Simulation summary

Compound & Method & Remark & Result \\
\hline
RuF3(NH2) → RuF2(NH2) + F (gas phase) & B2GP-PLYP-D3(BJ)//ωB97X-D3(BJ) & not checked against measurements; a ground state's spin is unsure & bond dissociation energy (BDE) at 0 K 3.41 eV \\
reaction Si(CH3)(N(CH3)2)* → SiN(CH3)2* + CH3* on Mo(110) & rev-vdW-DF2 & this method missed its lab check & activation barrier relative to the adsorbed reactant 0.94 eV \\